Task: estimate the PET-OMat-S (machine-learned potential) result for rhombohedral In2YNaBr6 (R3).
Answer: Hill shear modulus 5.32 GPa, Young's modulus (Voigt–Reuss–Hill average) 14.13 GPa, elastic stiffness constant C11 21.78 GPa, elastic stiffness constant C12 13.86 GPa, elastic stiffness constant C13 8.87 GPa and elastic stiffness constant C33 18.49 GPa

Task: estimate the rVV10 result for monoclinic MnSn2Se3S3 (Cm) (under biaxial strain of +1.5% in the (001) plane).
Answer: magnetization M 0.33 μB/atom

Q: What does rev-vdW-DF2 give for trigonal SnTiS2Se2 (P-3m1)?
A: The ΔE_f is -0.83 eV atom⁻¹.

Task: estimate the rVV10 result for C14H16N2O6 (P-1) (at 2 GPa) (remark: without LO-TO splitting).
Answer: top zone-centre optical mode 3521 cm^-1